Simulation summary

At the r²SCAN+rVV10 with HSE06 band edges level, a rock-salt lithium fluoride (100)/tetragonal lead titanate (100) stack shows a valence band discontinuity ΔEv (positive if higher in LiF) of -3.80 eV and a conduction band discontinuity ΔEc (positive if higher in LiF) of 5.20 eV.
According to r²SCAN+rVV10 with HSE06 band edges, cubic calcium sulfide (100) covered by tetragonal HfSiS(001) (remark: this method failed a lab check: a barrier's change between two metals on one substrate) has an n-type Schottky barrier of 2.61 eV and a p-type Schottky barrier of 0.783 eV.
At the r²SCAN+rVV10 level, rhombohedral gallium fluoride (01-12) on top of rhombohedral aluminum fluoride (01-12) shows a work of separation of 2.17 J/m^2, a minimum distance across the interface d_min of 1.81 Å and an interface dipole (ID) of -0.422 eV.
At the HSE06 with spin–orbit coupling level, the interface of Cd0.625Hg0.375Te with Hg0.375Cd0.625S0.3125Te0.6875, coherently strained to (110)-oriented CdTe shows a conduction band discontinuity ΔEc (positive if higher in Hg0.375Cd0.625S0.3125Te0.6875) of -0.379 eV, a valence band discontinuity ΔEv (positive if higher in Cd0.625Hg0.375Te) of 0.123 eV, a calculated Eg(Hg0.375Cd0.625Te) of 0.603 eV and a calculated Eg(Hg0.375Cd0.625S0.3125Te0.6875) of 0.347 eV.
At the r²SCAN+rVV10 with HSE06 band edges level, Pbam Ru5Si3(110) on Fd-3m Ge(110) (remark: this method failed a lab check: a barrier's change between two metals on one substrate) shows an n-type Schottky barrier of 0.648 eV and a p-type Schottky barrier of 0.0229 eV.
According to r²SCAN+rVV10 with HSE06 band edges, a cubic zinc gallate (100)/monoclinic lithium orthotantalate (001) stack has a valence band discontinuity ΔEv (positive if higher in ZnGa2O4) of -0.932 eV and a conduction band discontinuity ΔEc (positive if higher in ZnGa2O4) of -2.67 eV.
At the r²SCAN+rVV10 with HSE06 band edges level, Ir(001) on Al2O3(01−12) (corundum structure) shows an n-type Schottky barrier of 4.53 eV.
At the r²SCAN level, BeZn2P2 [P42/nmc, no. 137] shows an incompressibility of 74 GPa.
At the r²SCAN+rVV10 with HSE06 band edges level, a trigonal magnesium bromide (0001)/rhombohedral Bi2GeTe4(0001) stack shows a valence band discontinuity ΔEv (positive if higher in MgBr2) of -2.74 eV and a conduction band discontinuity ΔEc (positive if higher in MgBr2) of 2.38 eV.
According to r²SCAN+rVV10, X1-La2SiO5(010) on top of zinc-blende zinc telluride (110) has a work of separation of 0.637 J/m^2, a minimum distance across the interface d_min of 1.89 Å and an interface dipole (ID) of -0.314 eV.
According to a dielectric-dependent hybrid with spin–orbit coupling, the interface of β-Ga1.75Al0.25O3 with β-AlGaO3, coherently strained to (010)-oriented β-Ga1.75Al0.25O3 (remark: this method failed a lab check: barrier for holes) has a valence band discontinuity ΔEv (positive if higher in β-Ga1.75Al0.25O3) of 0.0443 eV.
According to r²SCAN+rVV10 with HSE06 band edges, a rhombohedral RbLuO2(10-14)/rhombohedral potassium lutetium sulfide (0001) stack, fit 2 has a valence band discontinuity ΔEv (positive if higher in RbLuO2) of -1.38 eV and a conduction band discontinuity ΔEc (positive if higher in RbLuO2) of 0.512 eV.
At the r²SCAN+rVV10 level, fcc silver(100) on top of fcc gold(100), fit 3 shows a work of separation of 2.81 J/m^2, a minimum distance across the interface d_min of 2.89 Å and a contact potential of -0.850 eV.
At the derived from HSE06 and from an estimate of the branch point (r²SCAN+rVV10) level, Mg4HgAl2Te8 [I-4m2, no. 119] shows a shifted branch point energy EBP above the conduction band edge of -0.44 eV.
According to r²SCAN, Zn on SiGe(110) has an energy per unit interface area of 0.839 J/m^2.
According to r²SCAN+rVV10, cubic barium sulfide (100) on top of trigonal tellurium(10-10) has a work of separation of 0.412 J/m^2, a minimum distance across the interface d_min of 2.91 Å and an interface dipole (ID) of -1.07 eV.